First-principles data

harmonic transition-state theory on RPBE//rev-vdW-DF2 gives the bond-breaking step CH₃OH* → CH₃O* + hydrogen adatom on molybdenum (321) with a preadsorbed CH₂CHCH₂ density of 2.7 nm⁻² (1.11 nm² cell) (remark: the layer rearranges into a higher form than its reference, and a lower one may exist) a log10(k_rev/s⁻¹) at 300 °C, per site at unit coverages of -1.0. r2SCAN meta-GGA gives vanadium (V, which isn't a vacancy) on Sn's site in rutile SnO2 in P42/mnm (in its lowest form at each charge) (remark: one charge would lose its carrier to a band; not checked against measurements) a charge-state transition level (0/-) referenced to the VBM of 2.31 eV, a pressure coefficient of the energy separation from the VBM up to the (0/-1) level of 27 meV/GPa and a pressure derivative of the (0/-1) level depth below the conduction-band minimum of 26 meV/GPa. r2SCAN meta-GGA gives an In atom (bonded to 6 O; 2.82 Å from the defect) at interstitial H (charge -1; as H on metal; nearest metals In at 1.7 Å, Ga at 2.6 Å, In at 2.8 Å, In at 3.0 Å and In at 3.4 Å) in a-In-Ga-O (cation ratio In:Ga = 2:1) (remark: not checked against measurements; a learned potential made the glass; usually not the lowest form at this charge; includes a lasting rearrangement of the glass; without the cell's charged background, about 0.2 eV higher per unit of positive charge; with the core hole its sign may differ) an initial-state contribution to the In 1s binding energy shift from the average over In atoms in the defect-free film of -0.17 eV and a change in the atom's initial-state In 1s binding energy on introducing the defect of 0.03 eV. PBEsol at r2SCAN's lattice gives a Zr(Y)-Si(Y) pair in cubic Y₂O₃ in Ia-3 (charge 0, C1 symmetry, local vibrational mode: the 2nd highest of 3, mainly a stretch of O-Si) (remark: its lab check passed, but had no case like this) a harmonic frequency of 720 cm^-1.